manganese cobalt phosphide MnCoP6 in No. 12, neutral Co-on-Mn antisite, 32-atom cell
functional: r²SCAN
near-Fermi-level density of states (DOS, window half-width ≈ 0.4 eV): 0.208 states/eV per atom
DOS spin polarization near EF: -86.51 %
total spin moment per cell: 5.782 Bohr magnetons
highest spin moment of any atom: 2.185 Bohr magnetons

NbW6CN6 in No. 156, As-for-N substitution (site 4 of 6), 16.7% As
functional: r2SCAN+rVV10
near-Fermi-level density of states (DOS, window half-width ≈ 0.4 eV): 0.391 states/eV per atom

Cu-Sn compound CuSn2 in No. 62
functional: SG4
near-Fermi-level density of states (DOS, window half-width ≈ 0.4 eV): 0.402 states/eV per atom

magnesium copper oxide Mg4CuO5 in No. 139
functional: r²SCAN
near-Fermi-level density of states (DOS, window half-width ≈ 0.4 eV): 0.105 states/eV per atom
DOS spin polarization near EF: -86.41 %
highest spin moment of any atom: 0.649 Bohr magnetons

lanthanum yttrium arsenide La5YAs6 in No. 12
functional: GGA-PBEsol
near-Fermi-level density of states (DOS, window half-width ≈ 0.4 eV): 0.183 states/eV per atom
Voigt–Reuss–Hill shear modulus: 43.20 GPa
isotropic Young's modulus in the Voigt–Reuss–Hill (VRH) scheme: 108.2 GPa
VRH Poisson's ratio: 0.252
speed of sound (longitudinal, polycrystalline): 4.599 km/s
S-wave velocity of the polycrystalline material: 2.649 km/s

gamma-Nb4N3
functional: r2SCAN+rVV10
near-Fermi-level density of states (DOS, window half-width ≈ 0.4 eV): 0.373 states/eV per atom

Ru-Pt-Ag-Al compound Ru2Pt5AgAl7 in No. 8
functional: r2SCAN+SOC
remark: doubtful: the cells may differ in a second way, such as a distortion that only some of them made, so their differences needn't come from the stated change
near-Fermi-level density of states (DOS, window half-width ≈ 0.4 eV): 0.567 states/eV per atom

anti-Th3P4-type Yb4As3
functional: TASK
near-Fermi-level density of states (DOS, window half-width ≈ 0.4 eV): 0.578 states/eV per atom